DFT results

Sc₃MgGa₂ (#123) / GAM / E_f -0.45 eV/atom
Na2BaSiSe4 (I-42m) / SCAN / E_f -1.35 eV/atom
NbPdGe (#194) / SevenNet-0 (machine-learned potential) / E_f -0.47 eV/atom
Ni3In2Te2 (R-3m) / r2SCAN meta-GGA / E_f -0.14 eV/atom
CaMn₂Si₂N (#139) / MS-PBEl (remark: not the ground state) / E_f -0.43 eV/atom
W2HfSi2C5 (P3m1) / GGA-PBEsol / E_f 0.26 eV/atom
RbAlTe2 (C2/c) / mBEEF (remark: doubtful: it relaxed to a cell whose proportions differ from the given one's by over 8%) / E_f -0.98 eV/atom
InAlO₂ (#33) / DFT-LDA (remark: doubtful: it includes the strain energy of another functional's geometry) / E_f -2.27 eV/atom
LuFCl₂ (#15) / DFT-LDA (remark: doubtful: it includes the strain energy of another functional's geometry) / E_f -3.04 eV/atom
BaTiP₂ (#166) / vdW-DF-C09 / E_f -1.06 eV/atom
KGe2H3O5 (P1) / HSE06 hybrid DFT / E_f -1.19 eV/atom
Cs2MgSiTe4 (I-42m) / PET-OMat-S (machine-learned potential) / E_f -0.74 eV/atom
TiNbCu3Al3 (P4mm) / HSE06 hybrid DFT / E_f -0.10 eV/atom
Fe₄Pd₆ZnAg (#139) / DFT-LDA (remark: doubtful: it includes the strain energy of another functional's geometry) / E_f -0.04 eV/atom
MgHgZn3S5 (R3m) / SG4 / E_f -0.71 eV/atom
ScAuO₂ (#194) / r2SCAN meta-GGA / E_f -2.44 eV/atom